With SCAN+rVV10, we obtain for Li2HgSiSe4 (Ama2) an effective mass of electrons of 0.14 m₀.
With r²SCAN, we obtain for alpha-Mg2C3 (+2% equibiaxial strain in (001)) an effective mass of electrons of 0.46 m₀.
With PBEsol+SOC, we obtain for MgK2SiTeSe3 (Cm) an effective mass of electrons of 0.48 m₀.
With r²SCAN, we obtain for SrMg2Sb2O8 (P-3) (lattice parameters set to SrMg2P2O8 values) an effective mass of electrons of 0.48 m₀.
With HLE16, we obtain for BaSeCl (Immm) (remark: doubtful) an effective mass of electrons of 0.58 m₀.
With r²SCAN+rVV10, we obtain for SrAsH (R3m) (+1.5% (0001) biaxial strain, out-of-plane dimension fixed) an effective mass of electrons of 0.38 m₀.
With GGA-PBEsol, we obtain for KNaTlPO4 (I-4) an effective mass of electrons of 0.79 m₀.
Calculations on zirconium molybdenum oxide (ZrMo2O8) (C2/m) (+1.6% strain along [001], no Poisson relaxation) with TASK yield an effective mass of electrons of 1.05 m₀.
Calculations on tungsten sulfide (WS2) (P-6m2) (1.5 GPa) with HSEsol yield an effective mass of electrons of 0.54 m₀.
Calculations on zinc-blende BeSe (-2% equibiaxial strain in (111)) with TASK yield an effective mass of electrons of 0.33 m₀.
With HSE, we obtain for BaHfAsPO8 (Cm) (+0.8% equibiaxial strain in (100)) (remark: doubtful) an effective mass of electrons of 0.64 m₀.
Calculations on bismuth telluride (Bi2Te3) (C2) with TASK yield an effective mass of electrons of 0.15 m₀. In experiments on Bi2Te3 (tetradymite, R-3m), the electron mass is 0.58 m_e (density-of-states).
With vdW-DF-C09, we obtain for ordered Mg0.4Hg0.4Zn0.2Te (I-4m2) (+2% (001) biaxial strain, out-of-plane dimension fixed) an effective mass of electrons of 0.06 m₀.
Calculations on CaSrO4 (C2/m) (at 12 GPa) with TASK (remark: doubtful) yield an effective mass of electrons of 1.03 m₀.
With r²SCAN, we obtain for sodium tantalum vanadium sulfide (Na2TaVS4) (P-62m) an effective mass of electrons of 0.64 m₀.
Calculations on WMo3S6Se2 (Imm2) (+3.6% shear strain between [001] and [100]) with rev-vdW-DF2 (remark: doubtful) yield an effective mass of electrons of 0.67 m₀.
Calculations on Ca2HfO4 (I4/mmm) with HSE yield an effective mass of electrons of 0.43 m₀.
Calculations on PF3 (P63) (1 GPa) with rev-vdW-DF2 (remark: doubtful) yield an effective mass of electrons of 2.06 m₀.
Calculations on NaAs3O4Br2 (Amm2) with HSE yield an effective mass of electrons of 0.43 m₀.
Calculations on trigonal Se (P3121) (+4.5% shear strain between [11-20] and [0001]) with SCAN+rVV10 (remark: doubtful: it relaxed to a cell whose proportions differ from the given one's by over 8%) yield an effective mass of electrons of 0.21 m₀.
With r²SCAN, we obtain for tin oxide (SnO2) (P21/c) an effective mass of electrons of 0.25 m₀. In the lab, SnO2 (P42/mnm) shows an electron mass of 0.3 m_e (density-of-states).
Calculations on GeClI (Pnma) (lattice parameters set to SnClI values) with DFT-LDA yield an effective mass of electrons of 0.46 m₀.
Calculations on K2LiAg3V2O8 (P-4) (+1% equibiaxial strain in (001)) with r²SCAN yield an effective mass of electrons of 1.00 m₀.
Calculations on NaBaAgHfS4 (P-421m) with GGA-PBEsol yield an effective mass of electrons of 0.60 m₀.